DFT results

TiGeSi [Cmcm] by DFT-r2SCAN => formation enthalpy -0.45 eV atom⁻¹
Cd2SnSiP4 [I-4, #82], Cu incorporated on the Cd sublattice by the study of a defect (r2SCAN, against HSE06's band edges) => defect formation energy at mid-gap under the most favorable growth conditions 0.32 eV
chalcopyrite AgGaSe2, (110) surface by RPBE (remark: on (110), C next to Se, O to Ga) => dissociative adsorption barrier of gas-phase CO2 (RPBE) 1.933 eV, final-state energy EFS for CO2 dissociation (adjacent fragments, RPBE) 1.54 eV, RPBE energy of the CO2 dissociation transition state relative to the gas-phase molecule and clean surface 1.93 eV
TlCu4S3 [P4/mmm], (001) surface by DFT-r2SCAN => surface formation energy 0.21 J/m²
ferroelectric LiTaO3 by a search for hops corrected in HSE06 (with a learned potential, which alone relaxed some or all structures) => 3D migration barrier of interstitial H (HSE06) 0.897 eV
Hf3Se [Cmcm], (131) surface by r2SCAN+rVV10 => surface formation energy 1.81 J/m²
Ca8Ti15SnO40 [Cm, #8] by r2SCANh => magnetization M 0.00 μB/atom
Nb3Te4 [P6_3/m, #176], (11-20) surface by r2SCAN+rVV10 => surface formation energy 0.80 J/m²
TaFeSi2 [Immm, #71] by DFT-r2SCAN => shear modulus 132 GPa, modulus of elasticity 327 GPa
CeMg3Pt2 [Pmc2_1, #26] by DFT-r2SCAN => formation enthalpy -0.81 eV atom⁻¹
scheelite-type PbWO4 [I41/a], (001) surface by DFT-r2SCAN => surface formation energy 0.35 J/m²
HgBeTe2 [I-42d] by derived from a search for surface states (r2SCAN+rVV10) (remark: may differ on a face or cut of like energy) => surface-to-bulk band gap ratio (semilocal DFT) 100 %
NbAs [I4_1md, #109], (103) surface by the study of adsorption in HSE06 (starting from r2SCAN's structures) => HSE06-calculated hydrogen adsorption energy ΔE_H -0.83 eV
TlTaSe3 [Pnma, #62] by HSE06+D3 => calculated direct gap Eg^dir 0.42 eV, calculated SOC-corrected band gap 0.41 eV, calculated density 8.50 g/cc, ΔE vs. competing phases 9 meV per atom
Sr2Pd2Sb [C2/c, #15], (201) surface by r2SCAN+rVV10 => work function φ 2.95 eV
Y11RuF36 [P1] by DFT-r2SCAN => formation enthalpy -4.22 eV atom⁻¹
sulvanite Cu3NbTe4 [P-43m], (100) surface by DFT-r2SCAN => E_vac − E_VBM 4.56 eV
MgCdFe2Ti2(PO4)6 [R3, #146] by r2SCAN+U => calculated VBM–CBM gap 2.90 eV
kesterite-type Cu2ZnSiTe4 by DFT-r2SCAN => calculated density 5.71 g/cc, ΔE vs. competing phases 9 meV per atom, crystal binding energy relative to isolated atoms 3.11 eV atom⁻¹ [experiment: Cu2ZnSiTe4 (stannite, I-42m): density 5.77 g/cm³ (300 K, X-ray)]
NaNb3O8 [P2_1/c, #14] by DFT-HSE06 => calculated direct gap Eg^dir 4.63 eV, calculated SOC-corrected band gap 4.63 eV
Lu2IrAg [Fm-3m], (111) surface by r2SCAN+rVV10 => surface formation energy 1.54 J/m²
NaNdO2 [I4_1/amd, #141], start: r²SCAN by GW (G0W0@r2SCAN) (remark: 4f levels left out) => calculated VBM–CBM gap 5.61 eV
Li2SiF6 [P321, #150] by r2SCAN+rVV10, averaged at 300 K => direction-averaged hole mass 18.31 m_e
Mg17Al11Pb [Cm, #8] by DFT-r2SCAN => shear modulus 24 GPa, modulus of elasticity 63 GPa
Fe5Ir3 [Cmmm, #65] by DFT-r2SCAN => formation energy of the most stable exchange antisite pair 0.10 eV
NaGaCl4 [P2_12_12_1, #19] by DFT-r2SCAN => formation enthalpy -1.64 eV atom⁻¹
Pd3P2S8 [P-3m1, #164], start: r²SCAN by G0W0@r2SCAN => lowest direct Eg^QP (G0W0 from r2SCAN) 2.76 eV, lowest direct bandgap relative to the fundamental bandgap (one-shot GW from r2SCAN) 0.13 eV
SiTeS [P2_1/c, #14], interstitial Ni by the study of a defect (r2SCAN+rVV10, against HSE06's band edges) => defect formation energy at mid-gap under the most favorable growth conditions 1.05 eV, energy to form the interstitial from its elemental reservoir at a mid-gap Fermi level 0.32 eV
rhombohedral Sb [R-3m, #166], (01-15) surface by DFT-r2SCAN => work function φ 4.49 eV [experiment: Sb (rhombohedral, R-3m): work function 4.55 eV]
TaAlB4 [P6/mmm, #191] by DFT-PBEsol => calculated density 7.92 g/cc, ΔE vs. competing phases 31 meV per atom, DOS at the Fermi level 0.13 per eV per atom
Rh3Zn2Ga [Cmmm, #65] by DFT-r2SCAN => formation enthalpy -0.60 eV atom⁻¹
double perovskite Cs2BiCuCl6, (111) surface by r2SCAN+rVV10 => E_vac − E_VBM 4.57 eV